First-principles data

- LiFeGe2O6 (C2/c): r2SCAN+U gap slope with pressure -19.2 meV/GPa, calculated gap slope with log volume 1.55 eV, calculated least direct gap slope with log volume 1.12 eV, log moment slope with log volume 0.07, hydrostatic bulk modulus 80.4 GPa
- h-BN-type ZnO (P63/mmc): r²SCAN gap slope with pressure 7.8 meV/GPa, calculated gap slope with log volume -1.17 eV, calculated least direct gap slope with log volume -2.81 eV, hydrostatic bulk modulus 149 GPa [experiment: ZnO (wurtzite, P63mc): pressure slope of the gap = 24.7 meV/GPa (6 K, A valence band); ZnO (zincite, P63mc): bulk modulus = 142.6 GPa (single crystal, 298 K, adiabatic, constant electric field)]
- trigonal LaRhSbO₆ (P312): r²SCAN gap slope with pressure -4.9 meV/GPa, calculated gap slope with log volume 0.69 eV, calculated least direct gap slope with log volume 0.79 eV, log moment slope with log volume 0.14, hydrostatic bulk modulus 140 GPa
- triclinic C₁₀H₁₀N₂O₈S₂Zn (P-1): r2SCAN+rVV10 gap slope with pressure 62.4 meV/GPa, calculated gap slope with log volume -1.19 eV, calculated least direct gap slope with log volume -1.10 eV, hydrostatic bulk modulus 19.1 GPa
- monoclinic Sr₂CaMoO₆ (P2₁/c): r²SCAN gap slope with pressure 12.2 meV/GPa, calculated gap slope with log volume -1.54 eV, calculated least direct gap slope with log volume -1.60 eV, hydrostatic bulk modulus 126 GPa
- monoclinic Sn₃WO₆ (C2/c): r2SCAN+rVV10 gap slope with pressure -95.7 meV/GPa, calculated gap slope with log volume 3.05 eV, calculated least direct gap slope with log volume 2.87 eV, hydrostatic bulk modulus 31.9 GPa
- orthorhombic C₅H₉N₂O₈Tb (C222₁): r2SCAN+rVV10 (remark: 4f levels left out) gap slope with pressure -17.8 meV/GPa, calculated gap slope with log volume 0.72 eV, calculated least direct gap slope with log volume 0.37 eV, hydrostatic bulk modulus 40.5 GPa
- triclinic C₁₆H₃₀Al₂N₂O₂ (P-1): r2SCAN+rVV10 gap slope with pressure -42.3 meV/GPa, calculated gap slope with log volume 0.48 eV, calculated least direct gap slope with log volume 0.52 eV, hydrostatic bulk modulus 11.4 GPa